pyrochlore Ca2Sb2O7(111) / r²SCAN+rVV10 (remark: may be polar) / E_surf 1.88 J m-2
orthorhombic InZnGeAs3(031) (C2221) / DFT (r2SCAN) / E_surf 0.66 J m-2
monoclinic ordered Ba0.2Sr0.8O(201) (C2/m) / DFT (r2SCAN) / E_surf 0.73 J m-2
tetragonal Ir5FeMg2B2(100) (P4/mbm) / DFT (r2SCAN) / E_surf 2.38 J m-2
orthorhombic CS2(010) (Cmce) / r²SCAN+rVV10 / E_surf 0.11 J m-2
orthorhombic CuGd3O6(221) (Cmc21) / DFT (r2SCAN) / E_surf 0.98 J m-2
orthorhombic SeF4(102) (P212121) / r²SCAN+rVV10 (remark: perhaps lowered by a distortion) / E_surf 0.26 J m-2
tetragonal Al2NiMn(101) (I4/mmm) / DFT (r2SCAN) / E_surf 1.78 J m-2
Mn2FeCo (F-43m), (110) surface / DFT (r2SCAN) / E_surf 1.93 J m-2
monoclinic HgCu2GeSeS3(010) (Cm) / DFT (r2SCAN) / E_surf 0.51 J m-2
hexagonal AlTiZr(10-11) (P63/mmc) / DFT (r2SCAN) / E_surf 1.95 J m-2
ZrNiGe (Pnma), (101) surface, no spin / DFT (r2SCAN) / E_surf 1.88 J m-2
AgCu16Hg8Si7Te24S8 (Cm), (11-1) surface / r²SCAN+rVV10 / E_surf 0.47 J m-2
tetragonal AgLa5S8(112) (I-4) / DFT (r2SCAN) / E_surf 0.67 J m-2
Ba3Bi2(PO4)4 (C2/c), (20-1) surface / DFT (r2SCAN) / E_surf 0.58 J m-2
rhombohedral Mo2NbTi2(10-17) (R-3m) / DFT (r2SCAN) / E_surf 2.61 J m-2
orthorhombic Zn2CaF6(301) (Pnma) / DFT (r2SCAN) / E_surf 0.66 J m-2
L21 SnNiRh2(221) / DFT (r2SCAN) / E_surf 1.84 J m-2
elpasolite Cs2NaYF6 (Fm-3m), (110) surface / DFT (r2SCAN) / E_surf 0.39 J m-2
tetragonal Cu2Hf(110) (I4/mmm) / DFT (r2SCAN) / E_surf 1.61 J m-2
SrGaGe2 (P-3m1), (0001) surface / r²SCAN+rVV10 / E_surf 0.64 J m-2
Er3GeN2 (P63/mmc), (10-11) surface / DFT (r2SCAN) / E_surf 1.46 J m-2
orthorhombic GaZr3C(021) (Cmcm) / DFT (PBEsol) / E_surf 2.12 J m-2
Nb5Si2As (I4/mcm), (114) surface / DFT (r2SCAN) / E_surf 2.22 J m-2
Ti2NiSi2 (C2/m), (001) surface, no spin / DFT (r2SCAN) / E_surf 2.06 J m-2
CdI2-type ZrTe2(0001) / DFT (r2SCAN) / E_surf 0.05 J m-2
tetragonal Cd11HgMg4Te16(001) (I-42m) / DFT (r2SCAN) / E_surf 0.64 J m-2
hexagonal Zn4Mg6La(21-30) (P-6m2) / DFT (r2SCAN) / E_surf 0.98 J m-2
orthorhombic Y5Se3(010) (Pnma) / DFT (r2SCAN) / E_surf 0.65 J m-2
rhombohedral Ni6HfSi4(0001) (R-3m), no spin / DFT (PBEsol) / E_surf 2.12 J m-2
hexagonal Ga2Pt3Nd(11-21) (P6/mmm) / DFT (r2SCAN) / E_surf 1.30 J m-2
MgBe7Cd8Sn16P32 (P-4), (211) surface / DFT (r2SCAN) / E_surf 0.84 J m-2